Simulation summary

Calculations on the gas-phase reaction SiH3(NEtMe) → SiH4 + MeN=CHMe with transition-state theory on ωB97M-V//PBE0-D3(BJ) (remark: not checked against measurements) yield a log10 of the high-pressure rate constant in s⁻¹ (200 °C) of -20.3, a log10 of the high-pressure rate constant in s⁻¹ (300 °C) of -14.4 and a log10 of the high-pressure rate constant in s⁻¹ (400 °C) of -10.2. With PBE0-D3(BJ), we obtain for the gas-phase reaction SnHEt3 → SnHEt2 + Et a Sn-C distance to the leaving ligand in the reactant of 2.159 Å, a total Wiberg-Mayer bond order to the leaving ligand of 0.87, a relaxed force constant of the bond that breaks of 203 N/m, a Bader charge on the leaving ligand in the reactant of -0.38 e and an electronic dissociation energy to unrelaxed fragments of 308 kJ/mol. Calculations on a Zn atom (bonded to 4 O; 3.59 Å from the defect) at an O vacancy (charge +2; the missing O was bonded to 2 In, 1 Ga and 1 Zn; nearest metals Ga at 2.1 Å, In at 2.2 Å, In at 2.7 Å, Zn at 2.9 Å and Ga at 3.1 Å) in low-density amorphous structure of InGaZnO₄ at 4.75 grams per cubic centimetre with r2SCAN (remark: not checked against measurements; a learned potential made the glass; includes a lasting rearrangement of the glass; without the cell's charged background, about 0.2 eV higher per unit of positive charge; with the core hole its sign may differ) yield an initial-state Zn 1s binding-energy shift (relative to its element's mean in the defect-free film) of 0.40 eV and an initial-state Zn 1s binding-energy shift (relative to the same atom without the defect) of 0.03 eV. Calculations on Al in place of N in a stack of (010) monoclinic HfO₂ between (001) TiN electrodes (at interface 1, 2.4 Å from the electrode's outer plane, bonded to 5 Ti, 9.4×10¹³ per cm²) with r2SCAN (remark: one site in one model; the defect moves or rebonds away from this site) yield a length of the Al atom's shortest bond, to O of 1.84 Å and a Bader charge of the Al atom of 2.52 e. Calculations on the first transition state in the aqueous cleavage of the Zn-O bond of Zn(OH)(H2O)2-OGa(OH)2(H2O) (a cluster model of an oxide of In, Ga, Zn or Sn, such as IGZO or ITO) by H2O2 (keeping its O-O bond) (3 further explicit waters, etchant at 1 mol/L, a path on which the metal first binds the new group; at this point: Zn-O forms and 2 H transfers) with B3LYP-D4/C-PCM yield a Zn-O distance (bond to the leaving group) of 2.006 Å, a magnitude of the imaginary frequency of 582 cm-1, a Zn-O distance (forming bond) of 2.230 Å and an angle between the forming bond and the bond to the leaving group of 87 degrees. With ωB97X-D3(BJ), we obtain for gaseous TaS (name: tantalum monosulfide) (remark: a ground state's spin is unsure) a Hirshfeld charge on the Ta atom of 0.26 e, a Hirshfeld charge on the S atom of -0.26 e, a Hirshfeld spin population on the Ta atom of 1.05 and a Hirshfeld spin population on the S atom of -0.05. With r2SCAN on r2SCAN+rVV10 geometries, we obtain for the reaction Si-N + NH3 → Si-NH2 + H-N of one molecule with one Si-N bond in amorphous SiOCN with 11% H (modelled as Si40O40N18C10H14) (at one 1.73 Å bond picked as typical, with the attacked Si bonded to 2 O, 1 N and 1 C, and the leaving N to 3 Si at angles of 116° and 118° to the bond) (remark: not checked against measurements; the glass is a bond-switching model) an energy of the molecule beside the bond before it reacts (relative to the free gas and the empty glass) of -0.41 eV. With PBEsol ΔSCF on r2SCAN+rVV10 geometries, we obtain for a C atom (in CH3; bonded to 3 H, and to Si of the surface) of reacted InMe3 (split into C2H6ClIn (with Cl from the slab, with no bond to the surface) and CH3 (on Si)) on chlorine-passivated Si(100)-2×1 surface with a single Cl on every dimer atom (surface coverage 0.85 nm⁻²) (remark: not checked against measurements; other products may be lower) a core-level C 1s binding-energy shift (relative to C bonded to 3 H and In in gaseous InMe3) of -0.11 eV. Calculations on a free-standing [110] NW (diameter 1.04 nm) of W (space group Im3̄m) (periodic cell containing 24 atoms) with r2SCAN (remark: magnetic here, unlike the bulk, perhaps spuriously) yield a largest atomic magnetic moment of 0.11 μB, a lowest atomic magnetic moment (negative if opposed to the largest) of -0.08 μB and a net sum of the atomic magnetic moments (per 24-atom cell) of 0.06 μB. Calculations on a neutral Cl atom interacting with a neutral Cs atom in vacuum (lowest electronic state located, positive if the negative end points away from Cs) with scalar-relativistic r2SCAN yield a dipole moment (0.25 Å apart) of 2.79 D, a dipole moment (0.3 Å apart) of 1.33 D, a dipole moment (0.35 Å apart) of -4.79 D, a dipole moment (0.4 Å apart) of -4.92 D, a dipole moment (0.45 Å apart) of -5.03 D and a dipole moment (0.5 Å apart) of -3.59 D. With r2SCAN, we obtain for an O atom (bonded to 2 In and 1 Ga; 2.64 Å from the defect) at an O vacancy holding two H (charge +2; as one H on metal and a hydroxyl; the missing O was bonded to 4 In; nearest metals In at 2.1 Å, In at 2.3 Å, In at 2.6 Å, In at 2.6 Å and In at 3.3 Å) in amorphous phase of In-Ga-Zn-O with 4:2:3 cation stoichiometry (remark: not checked against measurements; a learned potential made the glass; without the cell's charged background, about 0.2 eV higher per unit of positive charge; with the core hole its sign may differ) an initial-state O 1s binding-energy shift (relative to its element's mean in the defect-free film) of -0.25 eV and an initial-state O 1s binding-energy shift (relative to the same atom without the defect) of 0.06 eV. With r2SCAN+SOC + Boltzmann transport with a constant mean free path, we obtain for CaBe2Ge2 (space group P4/nmm) (r2SCAN structure) (remark: not checked against measurements) a transverse orbital magnetoresistance Δρ/ρ (averaged over three axes, with field times mean free path at 100 T nm) of 1.8 %, a transverse orbital magnetoresistance Δρ/ρ (averaged over three axes, with field times mean free path at 1000 T nm) of 76 %, a longitudinal orbital magnetoresistance Δρ/ρ (averaged over three axes, with field times mean free path at 100 T nm) of 0.65 % and a longitudinal orbital magnetoresistance Δρ/ρ (averaged over three axes, with field times mean free path at 1000 T nm) of 10 %. With DD-PBE0, we obtain for amorphous indium gallium zinc oxide (In:Ga:Zn = 1:4:1 in atomic ratio) with interstitial hydrogen (remark: a learned potential made the glass; not checked against measurements; some of its traps are shallow in r2SCAN, and may ionise in a larger cell) a standard deviation over sites of the transition level (+1/-1) of 0.18 eV and a standard deviation over sites of the transition level (+1/-1, after any downhill hop at each charge) of 0.17 eV. With r2SCAN, we obtain for C on O's site in wurtzite BeO (space group P63mc) (remark: the spin is unsure) a unpaired electrons (charge +6) of 0.0, a unpaired electrons (charge +4) of 0.0, a unpaired electrons (charge +3) of 1, a unpaired electrons (charge +2) of 0.0, a unpaired electrons (charge +1) of 3 and a unpaired electrons (charge 0) of 2. With a collision-limit estimate on ωB97M(2)//PBE0-D3(BJ), we obtain for the gas-phase reaction La(SMe)3 → La(SMe)2 + SMe (remark: not checked against measurements) a log10 of an upper bound on the high-pressure rate constant in s⁻¹ (200 °C) of -21.4, a log10 of an upper bound on the high-pressure rate constant in s⁻¹ (300 °C) of -14.3 and a log10 of an upper bound on the high-pressure rate constant in s⁻¹ (400 °C) of -9.2. Calculations on AlH(N(CH3)2)2 adsorbed on Al-terminated γ-TiAl(110) with rev-vdW-DF2 yield a Al-H bond length within the adsorbate of 1.76 Å. Calculations on a Cl atom (in BClHO; bonded to B) of the adsorbed product of the step O-BCl2* + H2O → O-BCl(OH)* + HCl (earlier: BCl3 binds at O-H and loses Cl as HCl) on α-cristobalite SiO₂(101) surface with 4.9 single silanol groups per nm² (surface coverage 0.61 nm⁻²) with PBEsol ΔSCF on r2SCAN+rVV10 geometries (remark: its lab check passed, but had no case like this; the product may have lower forms) yield a core-level Cl 2p3/2 binding energy (from the vacuum level of the adsorbate-free surface, calibrated to one measured line) of 205.75 eV. Calculations on the aqueous equilibrium [In(H2O)6]³⁺ + C2H3O2⁻ ⇌ [In(C2H3O2)(H2O)5]²⁺ + H2O (ligand, in any protonation state: acetate) with ωB97M-V/C-PCM//B3LYP-D4 with no outer waters (remark: the same calculation in ωB97M-V/SMD missed its lab check) yield a log10 of the binding constant at 25 °C of 21.5. With DD-PBE0, we obtain for nitrogen substituting for oxygen in amorphous indium gallium zinc oxide (In:Ga:Zn = 1:1:2) (O site with bonds to Ga (1.86, 1.88 Å) and Zn (1.99 Å) before defect formation, ε_F at the CBM, μ = ½E(N₂) and ½E(O₂)) (remark: a learned potential made the glass; not checked against measurements, and a related check on crystals missed; one site in one model; includes a lasting rearrangement of the glass) a formation energy (charge +1) of 6.53 eV. With DD-PBE0 on r2SCAN+rVV10 geometries, we obtain for anatase (TiO₂)_8 containing 5 substitutional Ge at Ti positions (stress-free P2 structure, one SQS configuration) (remark: not checked against measurements) a calculated band gap of 4.7 eV. Calculations on polar Pca2₁ ZrO₂ with cation-site Ta and anion-site N fractions of 3.12% and 1.56% respectively (stress-free, one Zr₃₁TaO₆₃N SQS, homogeneous ferroelectric reversal along the tetragonal-mediated path) with HSE06 on r2SCAN+rVV10 geometries (remark: not checked against measurements) yield a switching barrier of 41.6 meV per formula unit. With HSE06, we obtain for an As(Ga)3 dangling-bond defect near the GaAs(110)/HfO₂ interface (in GaAs, 1.1 Å from interface 2 (lower (110) face of GaAs, against HfO₂)) (remark: one site in one model; this method failed its lab check on Si and SiC) a transition level above valence band of GaAs (0/-1) of 0.12 eV, a transition level below conduction band of GaAs (0/-1) of 1.13 eV, a transition level above valence band of amorphous HfO2 (0/-1) of 3.23 eV and a transition level below conduction band of amorphous HfO2 (0/-1) of 2.32 eV. With r2SCAN, we obtain for an O atom (bonded to 4 Zn; 2.50 Å from the defect) at an O vacancy holding one H (charge -1; as H on metal; the missing O was bonded to 4 Zn; nearest metals Zn at 1.7 Å, Zn at 2.1 Å, Zn at 2.2 Å, Zn at 2.7 Å and Ga at 3.1 Å) in amorphous Ga-Zn oxide (Ga:Zn = 1:5) (remark: such values missed their lab check; a learned potential made the glass; it may ionize in a larger cell; metals trap two of the electrons, and in HSE06 such forms are almost never as stable as charge +1) a quadrupole coupling C_Q of ¹⁷O of 2.87 MHz and a field-gradient asymmetry η of 0.52. With LAK on r2SCAN geometries, we obtain for an O atom (bonded to 1 In and 2 Ga at 1.82 to 2.15 Å) in amorphous In-Ga-Zn oxide (In:Ga:Zn = 1:3:2) (defect-free, quenched sample 7) (remark: such values missed their lab check; a learned potential made the glass) a quadrupole coupling C_Q of ¹⁷O of 5.19 MHz.